DFT results

Pd2HfSe2S4 (space group No. 164) was studied in HSE06, where its theoretical band gap Eg equals 0.83 eV.
Within HSE06, NiPdP4 (space group No. 2) is found to have a theoretical band gap Eg of 0.85 eV.